First-principles data

1. cyclo[C(CHCH₃)CHCHCHCH] on Ru/Si-terminated RuSi(110) in the CsCl structure type: r2SCAN+rVV10//rev-vdW-DF2 (remark: the same calculation in rev-vdW-DF2 missed its lab check on binding energies) Gibbs free energy change on adsorption (harmonic) at 200 °C and 10 Pa -0.43 eV, Gibbs free energy change on adsorption (harmonic) at 300 °C and 10 Pa -0.14 eV, Gibbs free energy change on adsorption (harmonic) at 400 °C and 10 Pa 0.15 eV
2. adsorbed SiI₃CH₃ on Si-terminated Mo₃Si(110): rev-vdW-DF2 (remark: this method missed its lab check on binding energies) Gibbs free energy change on adsorption (harmonic) at 200 °C and 10 Pa -0.80 eV, Gibbs free energy change on adsorption (harmonic) at 300 °C and 10 Pa -0.53 eV, Gibbs free energy change on adsorption (harmonic) at 400 °C and 10 Pa -0.26 eV
3. SiCl₄* on Cu(111): optB88-vdW//rev-vdW-DF2 (remark: the same calculation in rev-vdW-DF2 missed its lab check on binding energies) Gibbs free energy change on adsorption (harmonic) at 200 °C and 10 Pa 0.66 eV, Gibbs free energy change on adsorption (harmonic) at 300 °C and 10 Pa 0.89 eV, Gibbs free energy change on adsorption (harmonic) at 400 °C and 10 Pa 1.12 eV
4. AlH₂Cl* on W(110): RPBE//rev-vdW-DF2 (remark: the same calculation in rev-vdW-DF2 missed its lab check on binding energies; some starts fell apart, so it may be short-lived) Gibbs free energy change on adsorption (harmonic) at 200 °C and 10 Pa -1.64 eV, Gibbs free energy change on adsorption (harmonic) at 300 °C and 10 Pa -1.39 eV, Gibbs free energy change on adsorption (harmonic) at 400 °C and 10 Pa -1.14 eV
5. Al(CH₃)F₂* on Ru(0001): rev-vdW-DF2 (remark: this method missed its lab check on binding energies; some starts fell apart, so it may be short-lived) Gibbs free energy change on adsorption (harmonic) at 200 °C and 10 Pa -0.12 eV, Gibbs free energy change on adsorption (harmonic) at 300 °C and 10 Pa 0.14 eV, Gibbs free energy change on adsorption (harmonic) at 400 °C and 10 Pa 0.40 eV
6. adsorbed BH₂OC(CH₃)(CHC(CH₃)(O)) on Mo(321): r2SCAN+rVV10//rev-vdW-DF2 (remark: the same calculation in rev-vdW-DF2 missed its lab check on binding energies) Gibbs free energy change on adsorption (harmonic) at 200 °C and 10 Pa -2.69 eV, Gibbs free energy change on adsorption (harmonic) at 300 °C and 10 Pa -2.38 eV, Gibbs free energy change on adsorption (harmonic) at 400 °C and 10 Pa -2.08 eV
7. MoOI₃ adsorbate on the Si termination of hexagonal MoSi₂(101̄1): optB88-vdW//rev-vdW-DF2 (remark: the same calculation in rev-vdW-DF2 missed its lab check on binding energies; the surface itself rearranges) Gibbs free energy change on adsorption (harmonic) at 200 °C and 10 Pa -2.11 eV, Gibbs free energy change on adsorption (harmonic) at 300 °C and 10 Pa -1.79 eV, Gibbs free energy change on adsorption (harmonic) at 400 °C and 10 Pa -1.48 eV
8. CH₃CH₂CHCH₂* on Ir(211): r2SCAN+rVV10//rev-vdW-DF2 (remark: the same calculation in rev-vdW-DF2 missed its lab check on binding energies) Gibbs free energy change on adsorption (harmonic) at 200 °C and 10 Pa -1.14 eV, Gibbs free energy change on adsorption (harmonic) at 300 °C and 10 Pa -0.87 eV, Gibbs free energy change on adsorption (harmonic) at 400 °C and 10 Pa -0.60 eV
9. CH₃C(NH)NH₂ on the Al/Co-terminated (110) surface of CoAl: rev-vdW-DF2 (remark: this method missed its lab check on binding energies) Gibbs free energy change on adsorption (harmonic) at 200 °C and 10 Pa -0.29 eV, Gibbs free energy change on adsorption (harmonic) at 300 °C and 10 Pa 0.01 eV, Gibbs free energy change on adsorption (harmonic) at 400 °C and 10 Pa 0.31 eV
10. Al(N(CH3)2)2(EtCp) adsorbed on Al/Ir-terminated IrAl(110): r2SCAN+rVV10//rev-vdW-DF2 (remark: the same calculation in rev-vdW-DF2 missed its lab check on binding energies) Gibbs free energy change on adsorption (harmonic) at 200 °C and 10 Pa -2.47 eV, Gibbs free energy change on adsorption (harmonic) at 300 °C and 10 Pa -2.11 eV, Gibbs free energy change on adsorption (harmonic) at 400 °C and 10 Pa -1.75 eV
11. adsorbed SiF₂I₂ on Si-terminated Mo₅Si₃(110): rev-vdW-DF2 (remark: this method missed its lab check on binding energies) Gibbs free energy change on adsorption (harmonic) at 200 °C and 10 Pa 0.72 eV, Gibbs free energy change on adsorption (harmonic) at 300 °C and 10 Pa 0.98 eV, Gibbs free energy change on adsorption (harmonic) at 400 °C and 10 Pa 1.24 eV
12. adsorbed HCHO on Al-terminated Al₃Ti(110): RPBE//rev-vdW-DF2 (remark: the same calculation in rev-vdW-DF2 missed its lab check on binding energies) Gibbs free energy change on adsorption (harmonic) at 200 °C and 10 Pa 0.50 eV, Gibbs free energy change on adsorption (harmonic) at 300 °C and 10 Pa 0.76 eV, Gibbs free energy change on adsorption (harmonic) at 400 °C and 10 Pa 1.02 eV
13. CH₃C(CH₂)CH₃* on Si-terminated t-WSi₂(112): r2SCAN+rVV10//rev-vdW-DF2 (remark: the same calculation in rev-vdW-DF2 missed its lab check on binding energies) Gibbs free energy change on adsorption (harmonic) at 200 °C and 10 Pa -0.05 eV, Gibbs free energy change on adsorption (harmonic) at 300 °C and 10 Pa 0.22 eV, Gibbs free energy change on adsorption (harmonic) at 400 °C and 10 Pa 0.50 eV
14. adsorbed SiO on Si-terminated NbSi₂(101̄2): r2SCAN+rVV10//rev-vdW-DF2 (remark: the same calculation in rev-vdW-DF2 missed its lab check on binding energies) Gibbs free energy change on adsorption (harmonic) at 200 °C and 10 Pa -1.79 eV, Gibbs free energy change on adsorption (harmonic) at 300 °C and 10 Pa -1.54 eV, Gibbs free energy change on adsorption (harmonic) at 400 °C and 10 Pa -1.29 eV
15. Al/Sc-terminated Al₃Sc(111) surface with adsorbed CpAl(N(CH₃)₂)2: r2SCAN+rVV10//rev-vdW-DF2 (remark: the same calculation in rev-vdW-DF2 missed its lab check on binding energies) Gibbs free energy change on adsorption (harmonic) at 200 °C and 10 Pa -0.56 eV, Gibbs free energy change on adsorption (harmonic) at 300 °C and 10 Pa -0.23 eV, Gibbs free energy change on adsorption (harmonic) at 400 °C and 10 Pa 0.10 eV
16. adsorbed CHCCHCO on Si-terminated CoSi₂(111): rev-vdW-DF2 (remark: this method missed its lab check on binding energies) Gibbs free energy change on adsorption (harmonic) at 200 °C and 10 Pa -1.56 eV, Gibbs free energy change on adsorption (harmonic) at 300 °C and 10 Pa -1.22 eV, Gibbs free energy change on adsorption (harmonic) at 400 °C and 10 Pa -0.89 eV